Computed values

Tl8Sm7InSe16 (No. 12) | r²SCAN+rVV10 (remark: 4f moments left out) | magnetic moment 0.00 μB per atom
AgRhO2 (P63/mmc) | r²SCAN+rVV10 | ΔEf -0.74 eV/atom
LuTeI (Pmmn) | r²SCAN+rVV10 | ΔEf -1.54 eV/atom
Sc2Ti8As11 (No. 187) | DFT-r2SCAN | atomic volume 18.3 Å³/atom
NaLiSc2O4 (No. 166) | DFT-r2SCAN | density ρ 3.51 g/cc | E_compound − E_competing phases 24 meV atom⁻¹ | crystal binding energy relative to isolated atoms 5.92 eV/atom
PbBr2 (No. 164) | DD-RSH-CAM with spin-orbit coupling | calculated DD-RSH-CAM direct–fundamental gap difference Eg,dir − Eg 0.11 eV
HfO2: the (−111) surface of monoclinic HfO2 with 2 Cl, 2 F and 2 H added, structure 1c8206 | PBEsol | ΔE vs. initial structure -0.38 eV
KBePS4 (No. 82) | r²SCAN+rVV10 | atomic volume 22.9 Å³/atom
WS2, doped with 10^20.5 cm⁻³ Nb, grown at 1100 °C with anion share 0.85 and 10^−3.5 bar of hydrogen, annealed at 425 °C | HSE06 with charged-cell correction (remark: hydrogen from H2 or its compound with the anion, whichever gives it the lower chemical potential) | acceptor ionization energy 0.177 eV
HgMoO4 (No. 15) | DFT-r2SCAN | ΔEf -1.58 eV/atom
o-MAX TiMo2AlC2 | DFT-r2SCAN | magnetic moment 0.00 μB per atom
antiperovskite Ca3PbO(100) surface (No. 221) | DFT-r2SCAN (remark: may be polar) | surface formation energy 1.03 J m⁻²